DFT results

Compound; Symmetry; Theory; Mean Bader basin volume (Ni) [Å³]; Mean Bader basin volume (Bi) [Å³]; Mean Bader basin volume (S) [Å³]; Mean Bader basin volume (I) [Å³]
Ni8Bi8SI; P4; r2SCAN; 12.1; 31.3; 13.2; 53.1